Calculated properties

With r²SCAN+rVV10, we obtain for the ligand transfer F* + SiCl2(CH3)2 → Cl* + SiFCl(CH3)2, which hands Cl to a top Ga atom (originally bonded to 3 N and 3 F) on F-covered GaN(0001) having three F atoms for each four uppermost Ga (1.40 nm² cell) (remark: other bonds change too; the polar slab has an unscreened field) an equilibrium length of the newly formed Cl-Ga bond in the optimized product structure of 2.37 angstrom.